Simulation summary

HSE06 on r2SCAN geometries predicts that an In atom (neighbours O at 2.14, 2.16, 2.20, 2.35 and 2.54 Å; nearest metal In at 3.05 Å; 2.26 Å from the defect) with the most spin in its sphere at an O vacancy (charge +1; the missing O was bonded to 4 In; nearest metals In at 2.2 Å, In at 2.3 Å, In at 2.3 Å, Ga at 3.3 Å and Ga at 3.6 Å) in amorphous In-Ga-O with In:Ga = 1:2 (remark: a learned potential made the glass; it may ionize in a larger cell; this form is never the stable one in HSE06) has an atomic s spin population ρ_s in the PAW sphere of 0.094 electrons, a p-projected spin density integrated over the atomic PAW sphere of 0.032 electrons and a d-projected spin population within the atomic PAW sphere of 0.011 electrons.
LAK on r2SCAN geometries gives an In atom (neighbours O at 2.04, 2.07, 2.11, 2.15 and 2.31 Å; nearest metal Ga at 3.03 Å; 5.08 Å from the defect) at an O vacancy (charge +1; the missing O was bonded to 2 In and 1 Ga; nearest metals In at 2.0 Å, In at 3.0 Å, Ga at 3.1 Å, Ga at 3.2 Å and Ga at 3.3 Å) in amorphous In-Ga-O with In:Ga = 1:1 (remark: a learned potential made the glass; this form is never the stable one in HSE06) an atomic s spin population ρ_s in the PAW sphere of 0.004 electrons, a p-projected spin density integrated over the atomic PAW sphere of 0.002 electrons and a d-projected spin population within the atomic PAW sphere of 0.001 electrons.
HSE06 on r2SCAN geometries gives an In atom (neighbours O at 2.05, 2.07, 2.23 and 2.52 Å; nearest metal Ga at 2.96 Å; 2.4 Å from the defect) with the most spin in its sphere at an O vacancy holding one H (charge 0; as H on metal; the missing O was bonded to 2 In, 1 Ga and 1 Zn; nearest metals Ga at 1.9 Å, In at 2.4 Å, Zn at 2.5 Å, In at 2.6 Å and In at 3.6 Å) in a-In–Ga–Zn–O with cation ratio In:Ga:Zn = 3:2:1 (remark: a learned potential made the glass; it may ionize in a larger cell; this form is never the stable one in HSE06) an atomic s spin population ρ_s in the PAW sphere of 0.188 electrons, a p-projected spin density integrated over the atomic PAW sphere of 0.100 electrons and a d-projected spin population within the atomic PAW sphere of 0.004 electrons.
HSE06 on r2SCAN geometries predicts that a Zn atom (neighbours O at 1.88, 1.92, 1.98 and 2.18 Å; nearest metal In at 3.00 Å; 1.92 Å from the defect) at an O vacancy (charge +1; the missing O was bonded to 1 In and 3 Zn; nearest metals Zn at 1.9 Å, Zn at 2.0 Å, In at 2.2 Å, Zn at 2.4 Å and Ga at 3.4 Å) in amorphous InGaZnO4 (remark: a learned potential made the glass; it may ionize in a larger cell; this form is never the stable one in HSE06) has an atomic s spin population ρ_s in the PAW sphere of 0.008 electrons, a p-projected spin density integrated over the atomic PAW sphere of 0.006 electrons and a d-projected spin population within the atomic PAW sphere of 0.003 electrons.
LAK on r2SCAN geometries gives a Ga atom (neighbours O at 1.83, 1.84 and 1.88 Å; nearest metal In at 3.14 Å; 1.79 Å from the defect) with the most spin in its sphere at an O vacancy (charge +1; the missing O was bonded to 2 In and 1 Ga; nearest metals Ga at 1.8 Å, In at 2.1 Å, In at 2.7 Å, In at 2.9 Å and In at 3.7 Å) in amorphous In-Ga-O with In:Ga = 3:1 (remark: a learned potential made the glass; this form is never the stable one in HSE06) an atomic s spin population ρ_s in the PAW sphere of 0.095 electrons, a p-projected spin density integrated over the atomic PAW sphere of 0.102 electrons and a d-projected spin population within the atomic PAW sphere of 0.005 electrons.
HSE06 on r2SCAN geometries predicts that an O atom (neighbours In at 2.06 Å (which has 6 O), In at 2.08 Å (5 O), In at 2.09 Å (5 O); 2.51 Å from the defect) at interstitial H (charge 0; as H on metal; nearest metals Ga at 2.2 Å, Ga at 2.9 Å, In at 3.1 Å, Ga at 3.3 Å and Ga at 3.3 Å) in amorphous In-Ga-O with In:Ga = 1:5 (remark: a learned potential made the glass; the structure isn't a minimum in HSE06; this form is never the stable one in HSE06) has an atomic s spin population ρ_s in the PAW sphere of 0.002 electrons and a p-projected spin density integrated over the atomic PAW sphere of 0.021 electrons.
r²SCAN gives a Zn atom (neighbours O at 1.96, 2.00 and 2.09 Å; H at 1.64 Å; nearest metal Zn at 2.81 Å; 1.64 Å from the defect) at an O vacancy holding one H (charge 0; as H on metal; the missing O was bonded to 1 In and 2 Zn; nearest metals Zn at 1.8 Å, Zn at 1.8 Å, In at 2.6 Å, Ga at 3.3 Å and Ga at 3.7 Å) in a-In–Ga–Zn–O with cation ratio In:Ga:Zn = 1:2:1 (remark: a learned potential made the glass; this form is never the stable one in HSE06) an atomic s spin population ρ_s in the PAW sphere of 0.010 electrons, a p-projected spin density integrated over the atomic PAW sphere of 0.009 electrons and a d-projected spin population within the atomic PAW sphere of 0.002 electrons.
HSE06 on r2SCAN geometries predicts that a Zn atom (neighbours O at 1.91, 1.93 and 1.95 Å; nearest metal Zn at 2.88 Å; 2.29 Å from the defect) at an O vacancy (charge +1; the missing O was bonded to 2 In and 1 Zn; nearest metals In at 2.0 Å, In at 2.1 Å, Zn at 2.3 Å, Zn at 2.9 Å and Ga at 3.6 Å) in a-In–Ga–Zn–O with cation ratio In:Ga:Zn = 2:1:2 (remark: a learned potential made the glass; it may ionize in a larger cell; this form is never the stable one in HSE06) has an atomic s spin population ρ_s in the PAW sphere of 0.009 electrons, a p-projected spin density integrated over the atomic PAW sphere of 0.010 electrons and a d-projected spin population within the atomic PAW sphere of 0.007 electrons.
LAK on r2SCAN geometries predicts that an O atom (neighbours Zn at 1.94 Å (which has 4 O), Zn at 2.00 Å (4 O), Zn at 2.16 Å (5 O), In at 2.18 Å (6 O); H at 2.21 Å; 2.21 Å from the defect) with the most spin in its sphere at interstitial H (charge 0; as H on metal; nearest metals Zn at 1.7 Å, In at 2.7 Å, In at 2.7 Å, In at 2.8 Å and In at 3.0 Å) in a-In–Ga–Zn–O with cation ratio In:Ga:Zn = 4:1:1 (remark: a learned potential made the glass; this form is never the stable one in HSE06) has an atomic s spin population ρ_s in the PAW sphere of 0.008 electrons and a p-projected spin density integrated over the atomic PAW sphere of 0.253 electrons.
HSE06 on r2SCAN geometries gives an O atom (neighbours In at 2.10 Å (which has 4 O), In at 2.14 Å (6 O), In at 2.17 Å (5 O), In at 2.52 Å (6 O); 2.51 Å from the defect) at an O vacancy holding one H (charge 0; as H on metal; the missing O was bonded to 3 In; nearest metals In at 1.6 Å, In at 2.1 Å, In at 2.4 Å, In at 3.1 Å and In at 3.8 Å) in amorphous In2O3 (remark: a learned potential made the glass; this form is never the stable one in HSE06) an atomic s spin population ρ_s in the PAW sphere of 0.008 electrons and a p-projected spin density integrated over the atomic PAW sphere of 0.055 electrons.
r²SCAN predicts that a Zn atom (neighbours O at 1.89, 1.98, 1.99 and 2.04 Å; nearest metal Zn at 2.90 Å; 3.47 Å from the defect) at interstitial H (charge 0; as H on metal; nearest metals Zn at 1.7 Å, Zn at 1.8 Å, Zn at 3.1 Å, Zn at 3.3 Å and Ga at 3.3 Å) in amorphous Ga-Zn oxide (Ga:Zn = 1:5) (remark: a learned potential made the glass; the structure isn't a minimum in HSE06; this form is never the stable one in HSE06) has an atomic s spin population ρ_s in the PAW sphere of -0.002 electrons, a p-projected spin density integrated over the atomic PAW sphere of -0.001 electrons and a d-projected spin population within the atomic PAW sphere of 0.010 electrons.
r²SCAN gives an In atom (neighbours O at 2.04, 2.06, 2.06, 2.13 and 2.64 Å; nearest metal Zn at 2.81 Å; 4.97 Å from the defect) at an O vacancy (charge +1; the missing O was bonded to 2 In and 1 Ga; nearest metals Ga at 1.8 Å, In at 2.5 Å, In at 2.5 Å, Zn at 2.9 Å and Ga at 3.0 Å) in a-In–Ga–Zn–O with cation ratio In:Ga:Zn = 2:3:1 (remark: a learned potential made the glass; it may ionize in a larger cell; this form is never the stable one in HSE06) an atomic s spin population ρ_s in the PAW sphere of 0.010 electrons, a p-projected spin density integrated over the atomic PAW sphere of 0.005 electrons and a d-projected spin population within the atomic PAW sphere of 0.000 electrons.
HSE06 on r2SCAN geometries gives a Zn atom (neighbours O at 1.92, 1.95, 1.98 and 1.99 Å; nearest metal Ga at 2.86 Å; 4.09 Å from the defect) at an O vacancy holding one H (charge 0; as H on metal; the missing O was bonded to 3 Ga; nearest metals Ga at 1.7 Å, Ga at 2.0 Å, Ga at 2.1 Å, Ga at 3.4 Å and Ga at 3.6 Å) in a-In–Ga–Zn–O with cation ratio In:Ga:Zn = 1:3:2 (remark: a learned potential made the glass; this form is never the stable one in HSE06) an atomic s spin population ρ_s in the PAW sphere of 0.003 electrons, a p-projected spin density integrated over the atomic PAW sphere of 0.003 electrons and a d-projected spin population within the atomic PAW sphere of 0.001 electrons.
r²SCAN gives a Zn atom (neighbours O at 1.89, 1.95 and 1.97 Å; nearest metal Ga at 2.55 Å; 5.38 Å from the defect) at an O vacancy holding one H (charge 0; as H on metal; the missing O was bonded to 2 Ga and 1 Zn; nearest metals Zn at 1.6 Å, Ga at 1.8 Å, Zn at 3.0 Å, Ga at 3.0 Å and Zn at 3.4 Å) in amorphous Ga-Zn-O with Ga:Zn = 1:2 (remark: a learned potential made the glass; this form is never the stable one in HSE06) an atomic s spin population ρ_s in the PAW sphere of 0.043 electrons, a p-projected spin density integrated over the atomic PAW sphere of 0.063 electrons and a d-projected spin population within the atomic PAW sphere of 0.017 electrons.
HSE06 on r2SCAN geometries gives an O atom (neighbours Ga at 1.83 Å (which has 4 O), Ga at 1.85 Å (3 O), Zn at 1.97 Å (4 O); 2.92 Å from the defect) at an O vacancy (charge +1; the missing O was bonded to 1 In, 1 Ga and 2 Zn; nearest metals Ga at 1.8 Å, Zn at 2.0 Å, In at 2.5 Å, Zn at 2.6 Å and Ga at 3.2 Å) in a-In–Ga–Zn–O with cation ratio In:Ga:Zn = 1:1:4 (remark: a learned potential made the glass; this form is never the stable one in HSE06) an atomic s spin population ρ_s in the PAW sphere of 0.003 electrons and a p-projected spin density integrated over the atomic PAW sphere of 0.056 electrons.
r²SCAN gives a Zn atom (neighbours O at 1.95, 1.96, 1.96 and 2.13 Å; nearest metal Ga at 2.88 Å; 3.63 Å from the defect) at an O vacancy (charge +1; the missing O was bonded to 1 In, 2 Ga and 1 Zn; nearest metals Ga at 1.7 Å, Zn at 1.9 Å, In at 2.5 Å, Ga at 2.7 Å and Ga at 3.0 Å) in a-In–Ga–Zn–O with cation ratio In:Ga:Zn = 1:3:6 (remark: a learned potential made the glass; it may ionize in a larger cell; this form is never the stable one in HSE06) an atomic s spin population ρ_s in the PAW sphere of 0.007 electrons, a p-projected spin density integrated over the atomic PAW sphere of 0.003 electrons and a d-projected spin population within the atomic PAW sphere of 0.000 electrons.
HSE06 on r2SCAN geometries predicts that an In atom (neighbours O at 2.03, 2.12, 2.14 and 2.21 Å; nearest metal Zn at 3.01 Å; 1.99 Å from the defect) with the most spin in its sphere at an O vacancy (charge +1; the missing O was bonded to 1 In and 3 Zn; nearest metals Zn at 2.0 Å, In at 2.0 Å, Zn at 2.3 Å, Zn at 2.4 Å and Zn at 3.6 Å) in amorphous In-Zn-O with In:Zn = 1:5 (remark: a learned potential made the glass; this form is never the stable one in HSE06) has an atomic s spin population ρ_s in the PAW sphere of 0.042 electrons, a p-projected spin density integrated over the atomic PAW sphere of 0.044 electrons and a d-projected spin population within the atomic PAW sphere of 0.010 electrons.
LAK on r2SCAN geometries predicts that an In atom (neighbours O at 2.05, 2.11, 2.12, 2.19 and 2.28 Å; nearest metal In at 3.06 Å; 4.38 Å from the defect) at an O vacancy (charge +1; the missing O was bonded to 1 In and 2 Ga; nearest metals Ga at 1.8 Å, In at 1.9 Å, Ga at 2.9 Å, In at 3.0 Å and Zn at 3.3 Å) in a-In–Ga–Zn–O with cation ratio In:Ga:Zn = 4:2:3 (remark: a learned potential made the glass; this form is never the stable one in HSE06) has an atomic s spin population ρ_s in the PAW sphere of 0.003 electrons, a p-projected spin density integrated over the atomic PAW sphere of 0.002 electrons and a d-projected spin population within the atomic PAW sphere of 0.001 electrons.
r²SCAN gives an In atom (neighbours O at 2.02, 2.03, 2.11, 2.36 and 2.51 Å; nearest metal Ga at 3.18 Å; 2.6 Å from the defect) at an O vacancy (charge +1; the missing O was bonded to 1 In and 2 Ga; nearest metals Ga at 2.1 Å, Ga at 2.5 Å, In at 2.6 Å, In at 3.3 Å and Ga at 3.3 Å) in amorphous In-Ga-O with In:Ga = 2:1 (remark: a learned potential made the glass; it may ionize in a larger cell; this form is never the stable one in HSE06) an atomic s spin population ρ_s in the PAW sphere of 0.006 electrons, a p-projected spin density integrated over the atomic PAW sphere of 0.001 electrons and a d-projected spin population within the atomic PAW sphere of 0.000 electrons.
HSE06 on r2SCAN geometries gives an In atom (neighbours O at 2.08, 2.13, 2.19, 2.22, 2.27 and 2.40 Å; nearest metal Ga at 3.08 Å; 4.6 Å from the defect) at an O vacancy holding two H (charge +1; as two H on metals; the missing O was bonded to 1 In and 3 Zn; nearest metals Zn at 2.0 Å, Zn at 2.1 Å, In at 2.2 Å, Zn at 2.8 Å and Zn at 3.3 Å) in a-In–Ga–Zn–O with cation ratio In:Ga:Zn = 3:1:1 (remark: a learned potential made the glass; the structure isn't a minimum in HSE06; this form is never the stable one in HSE06) an atomic s spin population ρ_s in the PAW sphere of -0.002 electrons, a p-projected spin density integrated over the atomic PAW sphere of 0.000 electrons and a d-projected spin population within the atomic PAW sphere of 0.002 electrons.
LAK on r2SCAN geometries predicts that an O atom (neighbours Zn at 1.95 Å (which has 4 O), In at 2.16 Å (5 O), In at 2.17 Å (5 O); 3.26 Å from the defect) at an O vacancy holding one H (charge 0; as H on metal; the missing O was bonded to 1 In, 1 Ga and 2 Zn; nearest metals In at 2.0 Å, In at 2.0 Å, Zn at 2.1 Å, Ga at 2.6 Å and Zn at 3.3 Å) in a-In–Ga–Zn–O with cation ratio In:Ga:Zn = 1:1:2 (remark: a learned potential made the glass; it may ionize in a larger cell; this form is never the stable one in HSE06) has an atomic s spin population ρ_s in the PAW sphere of 0.009 electrons and a p-projected spin density integrated over the atomic PAW sphere of 0.045 electrons.
HSE06 on r2SCAN geometries predicts that a Ga atom (neighbours O at 1.84, 1.86, 1.96 and 1.99 Å; nearest metal Zn at 2.58 Å; 1.98 Å from the defect) at an O vacancy (charge +1; the missing O was bonded to 1 Ga and 2 Zn; nearest metals Zn at 1.5 Å, Ga at 2.0 Å, Zn at 2.8 Å, Ga at 3.0 Å and Zn at 3.1 Å) in amorphous Ga-Zn-O with Ga:Zn = 2:1 (remark: a learned potential made the glass; this form is never the stable one in HSE06) has an atomic s spin population ρ_s in the PAW sphere of 0.039 electrons, a p-projected spin density integrated over the atomic PAW sphere of 0.071 electrons and a d-projected spin population within the atomic PAW sphere of 0.019 electrons.
r²SCAN gives an O atom (neighbours Ga at 1.83 Å (which has 4 O), Ga at 1.89 Å (3 O), Ga at 1.94 Å (5 O); 2.97 Å from the defect) at an O vacancy (charge +1; the missing O was bonded to 3 Ga; nearest metals Ga at 1.8 Å, Ga at 1.9 Å, Ga at 2.5 Å, Zn at 3.1 Å and Ga at 3.4 Å) in amorphous Ga-Zn oxide (Ga:Zn = 5:1) (remark: a learned potential made the glass; this form is never the stable one in HSE06) an atomic s spin population ρ_s in the PAW sphere of 0.007 electrons and a p-projected spin density integrated over the atomic PAW sphere of 0.048 electrons.
HSE06 on r2SCAN geometries gives a Ga atom (neighbours O at 1.78, 1.86, 1.87 and 1.89 Å; nearest metal Ga at 3.14 Å; 6.7 Å from the defect) at an O vacancy holding one H (charge 0; as H on metal; the missing O was bonded to 3 Ga; nearest metals Ga at 1.7 Å, Ga at 1.8 Å, Ga at 2.4 Å, Ga at 3.0 Å and Ga at 3.2 Å) in amorphous Ga2O3 (remark: a learned potential made the glass; this form is never the stable one in HSE06) an atomic s spin population ρ_s in the PAW sphere of 0.002 electrons, a p-projected spin density integrated over the atomic PAW sphere of 0.004 electrons and a d-projected spin population within the atomic PAW sphere of 0.002 electrons.